DFT-r2SCAN gives Si a slope of Eg(T) at room temperature of -0.21 meV/K, a ΔEg(ZPR) of -53 meV, a band gap renormalization at room temperature of -90 meV, a ΔEg (0 K → 300 K) of -37 meV and a mean phonon energy of 42 meV. DFT-r2SCAN predicts that MgZnO2 [R-3m] (at 600 K) has an ω at 50% κph accumulation of 124 1/cm and an ω at 90% κph accumulation of 386 1/cm. r2SCAN+rVV10 gives Ga3AlSe4 [P63mc] (at 300 K) a cutoff frequency for 50% of the phonon heat transport in 100 nm grains of 70 1/cm and a cutoff frequency for 90% of the phonon heat transport in 100 nm grains of 113 1/cm. DFT-r2SCAN gives Mg3N2 [P63/mmc, #194] (absolute temperature 300 K) a cutoff frequency for 50% of the phonon heat transport in 100 nm grains of 159 1/cm and a cutoff frequency for 90% of the phonon heat transport in 100 nm grains of 359 1/cm.